crystal, space group, method, result
tetragonal WIr5Ga4, "P4/mmm, tetragonal", DFT-r2SCAN, elastic constant (C11) 474 GPa; elastic constant (C12) 134 GPa; elastic constant (C13) 215 GPa; elastic constant (C33) 314 GPa; elastic constant (C44) 102 GPa; elastic constant (C66) 91.7 GPa
monoclinic Ca2PaPuAs4, "P2/m, monoclinic", DFT-HSE06, computed band gap 0.09 eV